Simulation summary

Q: What does r2SCAN give for Hg2PdPtTe4 (P-3m1, #164)?
A: The enthalpy of formation is -0.24 eV/atom.

Task: estimate the HSE06 result for CsCuTe (P6_3/mmc, #194).
Answer: volume per atom 34.2 Å3/atom

Q: What does PBEsol give for beta-N4Si3 (P6_3/m, #176)?
A: The total magnetic moment per atom is 0.00 μ_B/atom.

Q: What does r²SCAN+rVV10 give for AgBr2Cu (P-4m2, #115)?
A: The enthalpy of formation is -0.33 eV/atom.

Task: estimate the PBEsol result for AlCu2Mn Heusler alloy.
Answer: maximum local magnetic moment 3.24 μB, saturation magnetisation μ_0M_s 0.80 T, absolute DOS spin polarization at EF 3 % and FM stabilisation energy against the most favourable competing order 119 meV per magnetic atom
As measured, it has an ordered moment of 4 μB (Heusler, for Mn) and a saturation magnetisation of 0.912 T (low temperature, T to 0 K).

Task: estimate the HSE06 result for ZnAl2Te4 (I-4).
Answer: calculated Eg 2.52 eV

Task: estimate the HSE06 result for ZrFePo (F-43m).
Answer: calculated smallest direct gap 1.52 eV

Task: estimate the r2SCAN result for N3RbZr2 (I4/mmm, #139).
Answer: wavenumber of the most intense Raman band in the region above 50 cm⁻¹ 562 cm⁻¹, Raman efficiency of the most intense line above 50 cm⁻¹ 1486.6 10⁻⁹ per cm and steradian, total Raman scattering efficiency above 50 cm⁻¹ (excluding LO modes) 3517.8 10⁻⁹ per cm and steradian, Raman peak area ratio A_strongest/A_total for non-LO modes above 50 cm⁻¹ 42 % and frequency of the highest optical mode at q = 0 neglecting LO–TO splitting 752 cm⁻¹